compound, symmetry, case, functional, result
orthorhombic silver cadmium gallium sulfide AgCd2GaS4, Pmn21, -, strained cells' stresses (r²SCAN), "longitudinal modulus, as AMSET was given it 88 GPa"
Sc4ZrN4, I4/m, -, DFT (PBEsol), energy of formation -1.84 eV per atom
trigonal sodium hafnium telluride NaHf3Te6, P-3m1, -, optB86b-vdW, density 7.61 g/cm³; energy above competing phases 0 meV/atom; states at Fermi level 0.34 per eV per atom
monoclinic calcium molybdenum oxide Ca7Mo4O19, C2/m, -, DFT (r2SCAN), mean electron mass 1.35 electron masses
tetragonal lanthanum nickel zinc silicide La2Ni4ZnSi3, P-4m2, "(103) surface plane, spin-paired calculation", DFT (r2SCAN), surface energy 1.32 J/m²
monoclinic gold indium oxide AuIn3O6, C2/m, -, hybrid DFT (HSE06), theoretical least direct gap 1.61 eV
rhombohedral calcium niobium oxide Ca3Nb2O8, R-3m, -, DFT (r2SCAN), energy of formation -3.11 eV per atom
triclinic vanadium carbide V5C2, P-1, (101) surface plane, DFT (r2SCAN), surface energy 3.11 J/m²